{"formula": "γ-Sn3N4", "xc": "r²SCAN+rVV10", "magnetic moment per atom [μ_B/atom]": 0.00}
{"formula": "orthorhombic BaCu4S3", "sg": "Cmcm", "xc": "r2SCAN meta-GGA", "formation energy [eV/atom]": -0.75}
{"formula": "orthorhombic ZrPtGa", "sg": "Pnma", "xc": "r2SCAN meta-GGA", "magnetic moment per atom [μ_B/atom]": 0.00}
{"formula": "La2Zr2O7", "sg": "Fd-3m", "xc": "r²SCAN, Reuss's bound at 300 K", "Reuss bulk modulus KR at 300 K (r2SCAN) [GPa]": 163, "observed": "bulk modulus 171 GPa (pyrochlore, 298 K, value for fully dense material, ultrasonic pulse-echo)"}
{"formula": "tetragonal AgGaGeS4", "sg": "I-4", "case": "(100)-oriented surface", "xc": "band alignment in G0W0 (on r²SCAN's bands)", "quasiparticle ionisation energy (IE) from G_0W_0 [eV]": 7.82, "G0W0 electron affinity of the most stable surface [eV]": 4.50}
{"formula": "tetragonal KNaO", "sg": "P4/nmm", "xc": "r2SCAN meta-GGA", "ρ [g/cm^3]": 2.67, "formation energy ΔEcp relative to the most competing phases [meV per atom]": 2, "atomisation energy per atom [eV/atom]": 2.85}
{"formula": "4H-SiC, doped with 10^20.7 cm⁻³ Al, grown at 2200 °C with anion share 0.9", "xc": "Our DFT code (r²SCAN)", "remark": "in holes, at the solubility limit", "doping limit in cm⁻³ (log10)": 20.64}
{"formula": "tetragonal PtPb2", "sg": "I4/mcm", "case": "(100)-oriented surface", "xc": "PET-MAD (on structures that it relaxed, not DFT)", "Ea(H2S(g) dissociative adsorption, MLIP//MLIP) [eV]": 0.00, "MLIP activation barrier Ea for dissociation of adsorbed H2S at MLIP-optimized geometries [eV]": 0.25}
{"formula": "AlN: AlN with 1 C and 3 O added, and 1 Al and 2 N removed, in charge state −1, structure 77b967", "xc": "Our DFT code (PBEsol)", "energy difference ΔE with respect to the starting configuration [eV]": -2.37}
{"formula": "monoclinic K2Zn2BeO4", "sg": "Cc", "xc": "r2SCAN meta-GGA", "mean atomic volume [Å³/atom]": 12.9}
{"formula": "monoclinic MgRh2Te4", "sg": "C2/m", "xc": "r2SCAN meta-GGA", "magnetic moment per atom [μ_B/atom]": 0.00}
{"formula": "LuTeBr", "sg": "Pmmn", "xc": "r²SCAN+D4", "ρ [g/cm^3]": 6.33, "formation energy ΔEcp relative to the most competing phases [meV per atom]": 22}
{"formula": "AgZn (B2) evaluated at 0.8 on the Zn-richness scale", "xc": "VASP (PBEsol)", "area fraction of the dominant facets [%]": 81.7, "Φ_avg [eV]": 4.58, "spread of the work function Φ [meV]": 127, "average surface stress τ_avg [N/m]": 2.16}
{"formula": "cubic Mg2FeH6", "sg": "Fm-3m", "xc": "HSE06 hybrid DFT", "calculated smallest valence-to-conduction band separation at the same k-point [eV]": 4.25}
{"formula": "orthorhombic TiIr", "sg": "Cmcm", "xc": "DFT (PBE)", "ρ [g/cm^3]": 12.79, "atomisation energy per atom [eV/atom]": 7.09, "D(EF) [per eV per atom]": 0.67}
{"formula": "KSrBi2O6", "sg": "P21/m", "case": "neutral O vacancy", "xc": "r2SCAN meta-GGA", "vacancy-induced Δμ_tot [μ_B]": 0.00}
{"formula": "tetragonal Cs2PdI2Cl4", "sg": "I4/mmm", "case": "(301)-oriented surface", "xc": "r²SCAN+rVV10", "surface energy [J m-2]": 0.25}
{"formula": "triclinic Na3TaBr2F6", "sg": "P-1", "case": "(001)-oriented surface", "xc": "r²SCAN+rVV10", "valence band maximum below the vacuum level [eV]": 6.98}
{"formula": "monoclinic Rh(HF2)F2", "sg": "P21/c", "xc": "r2SCAN meta-GGA", "mean atomic volume [Å³/atom]": 11.0}
{"formula": "cubic TiNH", "sg": "F-43m", "case": "(110)-oriented surface", "xc": "r²SCAN+rVV10", "valence band maximum below the vacuum level [eV]": 4.61}
{"formula": "In knocked out of InAs at −2.5% strain", "xc": "VASP (LDA)", "displacement threshold energy [eV]": 9.35, "energy barrier for return [eV]": 0.579, "pair relaxation volume ΔV_rel [Å³]": -19.6}
{"formula": "system CH2BrI", "xc": "Our DFT code (rVV10)", "lattice energy [kJ mol⁻¹]": 76.4}
{"formula": "rhombohedral CaPd3", "sg": "R-3m", "xc": "r2SCAN meta-GGA", "mean atomic volume [Å³/atom]": 18.3}
{"formula": "trigonal B2PN", "sg": "P3m1", "xc": "r2SCAN meta-GGA", "bulk modulus K [GPa]": 224}